Simulation summary

1. substitutional P on a Si site at the C54 TiSi<sub>2</sub>(001)/bilayer graphene coincidence interface, one solute per 0.59 nm², 1:4 surface-cell ratio, relative rotation 0.1°, graphene under -2.8% and -3.4% strain, lattice constants a < b < c: r2SCAN+rVV10 (remark: not checked against measurements; an idealized interface, with no sites tried inside the graphene; the fracture surfaces are metastable) free-surface segregation energy from a substitutional site in bulk TiSi2 (negative if bound) (solute on the TiSi2 fracture surface) -0.53 eV
2. Ru substituting for Si at the coincidence interface of C54 TiSi<sub>2</sub>(001) with bcc Ta(110), one solute per 1.18 nm² of interface, 6:15 commensurate surface cells, twist angle 10.7°, in-plane strains of 1.6% and 0.2% in Ta, axes chosen so that a < b < c: r2SCAN meta-GGA (remark: not checked against measurements; an idealized interface, with no sites tried inside the Ta; the conductor would break within itself first) free-surface segregation energy from a substitutional site in bulk TiSi2 (negative if bound) (solute on the TiSi2 fracture surface) -2.33 eV